As measured, FePd (CuAuI type, P4/mmm) at ambient pressure has an ordered moment of 2.85 μB (for Fe).
Task: estimate the r2SCAN result for FePd [Pm-3m] (at 1.5 GPa) (remark: not the ground state).
Answer: density of states N(E) averaged over approximately EF ± 0.2 eV 1.048 states/eV per atom, avg. Fermi velocity vF 3.348 10⁵ m/s, degree of spin polarisation around EF -76.64 % and maximum local spin moment 3.293 Bohr magnetons

Q: What does PBEsol give for Ru₂Cu₃Al₅ intermetallic [P4/mmm] (remark: doubtful: the k-mesh, or the interpolation on it, may be too coarse)?
A: The density of states N(E) averaged over approximately EF ± 0.2 eV is 0.251 states/eV per atom.

Task: estimate the revTPSS result for NbSrKPO₆ [F4̄3m].
Answer: density of states N(E) averaged over approximately EF ± 0.2 eV 0.390 states/eV per atom

Q: What does WC give for palladium germanide (Pd₃Ge) [Fm3̄m] (under 15 GPa)?
A: The density of states N(E) averaged over approximately EF ± 0.2 eV is 0.444 states/eV per atom and the avg. Fermi velocity vF is 7.488 10⁵ m/s.

Task: estimate the PBE result for CoAg [P-3m1] (on the lattice of CoCu).
Answer: density of states N(E) averaged over approximately EF ± 0.2 eV 0.558 states/eV per atom, avg. Fermi velocity vF 4.673 10⁵ m/s, degree of spin polarisation around EF -50.33 %, maximum local spin moment 1.576 Bohr magnetons, Drude plasma energy ħω_p averaged over directions 6.718 eV and Drude plasma frequency for light polarized in the basal plane 7.096 eV

Q: What does WC give for CoAgAl2 [P4/mmm] (-1% biaxial strain in the (001) plane)?
A: The density of states N(E) averaged over approximately EF ± 0.2 eV is 0.342 states/eV per atom, the degree of spin polarisation around EF is 12.45 % and the maximum local spin moment is 0.486 Bohr magnetons.

Task: estimate the LDA+SOC result for alpha-elemental tin [Fd3̄m] ((111) in-plane biaxial strain of +1%).
Answer: density of states N(E) averaged over approximately EF ± 0.2 eV 0.079 states/eV per atom

Q: What does revTPSS give for InBP₂ [R3m] (remark: doubtful)?
A: The density of states N(E) averaged over approximately EF ± 0.2 eV is 0.056 states/eV per atom.

Q: What does PBE+D3(BJ) give for As₂Pd [I4/mmm]?
A: The density of states N(E) averaged over approximately EF ± 0.2 eV is 0.410 states/eV per atom and the avg. Fermi velocity vF is 7.920 10⁵ m/s.

Q: What does PBE give for TiTaAl6 [Cmmm] (+3% biaxial strain in the (010) plane)?
A: The density of states N(E) averaged over approximately EF ± 0.2 eV is 0.355 states/eV per atom, the energy difference ΔE with respect to the unstrained lattice is 23.66 meV per atom and the mean biaxial stress (tension positive) is 7.496 GPa.

Q: What does AM05 give for PtAu intermetallic [R3̄m]?
A: The density of states N(E) averaged over approximately EF ± 0.2 eV is 0.601 states/eV per atom and the avg. Fermi velocity vF is 6.345 10⁵ m/s.

Q: What does LDA+SOC give for lanthanum indium antimonide (LaInSb) [I4₁md] (under 1 GPa)?
A: The density of states N(E) averaged over approximately EF ± 0.2 eV is 0.444 states/eV per atom.

Q: What does PBEsol give for ZnInGe [F-43m] (on the lattice of LiInGe)?
A: The density of states N(E) averaged over approximately EF ± 0.2 eV is 0.489 states/eV per atom, the avg. Fermi velocity vF is 9.618 10⁵ m/s, the Drude plasma energy ħω_p averaged over directions is 8.077 eV and the direction-averaged resistivity scaling figure of merit (ρ0λ) is 8.358 10⁻¹⁶ Ω m².

Task: estimate the revTPSS result for Fe₃Co₂Pt intermetallic [P4/mmm].
Answer: density of states N(E) averaged over approximately EF ± 0.2 eV 0.676 states/eV per atom, degree of spin polarisation around EF -55.35 % and maximum local spin moment 2.869 Bohr magnetons

Task: estimate the r2SCAN result for TiNbMo₂ intermetallic [Imm2] ((001) in-plane biaxial strain of +2.4%).
Answer: density of states N(E) averaged over approximately EF ± 0.2 eV 0.904 states/eV per atom

Task: estimate the LAK result for hafnium titanium niobium nitride (HfTi₂NbN₄) [P4mm].
Answer: density of states N(E) averaged over approximately EF ± 0.2 eV 0.383 states/eV per atom

Q: What does PBEsol give for NiCu2Al [R-3m]?
A: The density of states N(E) averaged over approximately EF ± 0.2 eV is 0.630 states/eV per atom, the avg. Fermi velocity vF is 4.201 10⁵ m/s, the Drude plasma energy ħω_p averaged over directions is 5.622 eV, the Drude plasma frequency for light polarized in the basal plane is 6.055 eV, the Drude ħω_p (c-axis component) is 4.638 eV and the direction-averaged resistivity scaling figure of merit (ρ0λ) is 8.341 10⁻¹⁶ Ω m².

Q: What does PBE give for lead strontium iridium oxide (Pb₂SrIrO₆) [Fm3̄m]?
A: The density of states N(E) averaged over approximately EF ± 0.2 eV is 0.598 states/eV per atom.

Task: estimate the PBEsol result for Ni3Zn2Ga [P4/mmm].
Answer: density of states N(E) averaged over approximately EF ± 0.2 eV 0.490 states/eV per atom

Q: What does rev-vdW-DF2 give for TiSiP₂I₂ [Pm] (under 2 GPa)?
A: The density of states N(E) averaged over approximately EF ± 0.2 eV is 0.335 states/eV per atom.

Q: What does revPBE give for tungsten molybdenum ruthenium boride (WMoRuB₂) [Cmmm]?
A: The density of states N(E) averaged over approximately EF ± 0.2 eV is 0.738 states/eV per atom.

Task: estimate the optB88-vdW result for MoTiTe4 [P-3m1] (on the lattice of HfTiTe4).
Answer: density of states N(E) averaged over approximately EF ± 0.2 eV 0.611 states/eV per atom

Q: What does LAK give for WMo [Cmmm]?
A: The density of states N(E) averaged over approximately EF ± 0.2 eV is 0.440 states/eV per atom and the avg. Fermi velocity vF is 8.296 10⁵ m/s.

Q: What does PBEsol give for ordered Ta₀.₂Nb₀.₈N [Amm2] ((010) in-plane biaxial strain of +2.4%)?
A: The density of states N(E) averaged over approximately EF ± 0.2 eV is 0.081 states/eV per atom, the energy difference ΔE with respect to the unstrained lattice is 27.11 meV per atom and the mean biaxial stress (tension positive) is 16.97 GPa.

Q: What does PBE give for Ba2TaSnO6 [P4/mmm] (remark: doubtful)?
A: The density of states N(E) averaged over approximately EF ± 0.2 eV is 0.099 states/eV per atom.

Task: estimate the PBE result for Ti₂PdZn intermetallic [P4/mmm] (under biaxial strain of -3% in the (001) plane, other dimensions fixed).
Answer: density of states N(E) averaged over approximately EF ± 0.2 eV 0.961 states/eV per atom and avg. Fermi velocity vF 2.781 10⁵ m/s

Task: estimate the WC result for NiCu intermetallic [Cmmm] (remark: doubtful).
Answer: density of states N(E) averaged over approximately EF ± 0.2 eV 0.866 states/eV per atom

Task: estimate the PBE result for cobalt nickel vanadium silicide (Co₂Ni₂VSi₃) [Pm].
Answer: density of states N(E) averaged over approximately EF ± 0.2 eV 0.505 states/eV per atom

Q: What does LDA give for platinum palladium nickel silicide (Pt₂PdNiSi₄) [Pm] (under +3.6% shear between [100] and [010])?
A: The density of states N(E) averaged over approximately EF ± 0.2 eV is 0.261 states/eV per atom.

Task: estimate the r2SCAN result for platinum nickel germanide (PtNiGe₂) [Pmn2₁] (uniaxially strained by -3% along [010]).
Answer: density of states N(E) averaged over approximately EF ± 0.2 eV 0.334 states/eV per atom

Task: estimate the r2SCAN result for RhCoNi₂ intermetallic [C2/m].
Answer: density of states N(E) averaged over approximately EF ± 0.2 eV 0.938 states/eV per atom, avg. Fermi velocity vF 3.476 10⁵ m/s, degree of spin polarisation around EF -65.21 % and maximum local spin moment 2.007 Bohr magnetons

Q: What does LDA give for LaAgZn intermetallic [P6̄m2]?
A: The density of states N(E) averaged over approximately EF ± 0.2 eV is 0.756 states/eV per atom and the avg. Fermi velocity vF is 3.996 10⁵ m/s.